Rb2VIBr5 (Imm2) by HSE06 hybrid DFT => sizes of the largest moments within atomic spheres (V) 1.05 μB
ABW-type CsCoPO4 (P2_1/c) by HSE06 hybrid DFT => sizes of the largest moments within atomic spheres (Co) 2.53 μB
cubic Rb2UBr6 (Fm-3m) by HSE06 hybrid DFT => sizes of the largest moments within atomic spheres (U) 1.93 μB
rhombohedral Sr6Rh5O15 (R32) by HSE06 hybrid DFT => sizes of the largest moments within atomic spheres (Rh) 0.55 μB
triclinic RbAg2IrBr8 (P-1) by HSE06 hybrid DFT => sizes of the largest moments within atomic spheres (Ir) 0.51 μB, sizes of the largest moments within atomic spheres (Br) 0.21 μB, sizes of the largest moments within atomic spheres (Ag) 0.10 μB
Ba3LaAl2O8 (P2/c) by HSE06 hybrid DFT => sizes of the largest moments within atomic spheres (O) 0.42 μB
tetragonal YbMnO4 (I4_1/amd) by HSE06 hybrid DFT => sizes of the largest moments within atomic spheres (Mn) 1.54 μB, sizes of the largest moments within atomic spheres (Yb) 0.99 μB
Bi2InCrO6 (P21/c) by HSE06 hybrid DFT => sizes of the largest moments within atomic spheres (Cr) 2.48 μB
spinel Yb2MgS4 by HSE06 hybrid DFT => sizes of the largest moments within atomic spheres (Yb) 0.98 μB
GdNi2O4 (Fd-3m) by HSE06 hybrid DFT => sizes of the largest moments within atomic spheres (Gd) 6.82 μB, sizes of the largest moments within atomic spheres (Ni) 1.50 μB
tetragonal K4Cu3Br10 (I4/mmm) by HSE06 hybrid DFT => sizes of the largest moments within atomic spheres (Cu) 0.39 μB, sizes of the largest moments within atomic spheres (Br) 0.11 μB
triclinic Rb2MnInI6 (P-1) by HSE06 hybrid DFT => sizes of the largest moments within atomic spheres (Mn) 4.55 μB, sizes of the largest moments within atomic spheres (In) 0.16 μB